Computed values

- alpha-Al2O3, C-Zn pair (C_Al–Zn_Al), charge +2, spin 1, about C1 symmetry, nucleus: O with 4 Al at 1.88 to 2.05 Å, 4.48 Å from the atom with the most spin: r²SCAN on HSE06 geometries (remark: in a test radical the isotropic part was over 25% off the all-electron value) isotropic ¹⁷O hyperfine coupling a -17.3 MHz, axial ¹⁷O hyperfine coupling b (A∥ = a + 2b) -16.7 MHz
- HfO2 (Pca21), Sc on Hf's site next to Si on Hf's site, charge -2, spin 1/2, about C1 symmetry, nucleus: O with 3 Hf at 2.07 to 2.18 Å, 2.58 Å from the atom with the most spin: DFT-HSE06 (remark: the electron may be partly the host's own) isotropic ¹⁷O hyperfine coupling a -24.1 MHz, axial ¹⁷O hyperfine coupling b (A∥ = a + 2b) -3.44 MHz, quadrupole coupling eQVzz/h of ¹⁷O 1.63 MHz, field-gradient asymmetry η 0.84, net spin on the atom (in its Voronoi cell) 0.034 electrons, net s spin on the atom (in its PAW sphere) 0.003 electrons
- monoclinic ZrO2, Se-for-O substitution (Se_O), charge +1, spin 1/2, on the O site with 3 Zr at a mean 2.09 Å, about C1 symmetry, nucleus: O with 4 Zr at 2.18 to 2.28 Å, 2.85 Å from the atom with the most spin: r²SCAN on HSE06 geometries (remark: this charge is never the stable one; in a test radical the isotropic part was over 25% off the all-electron value) isotropic ¹⁷O hyperfine coupling a -27.2 MHz, axial ¹⁷O hyperfine coupling b (A∥ = a + 2b) -9.32 MHz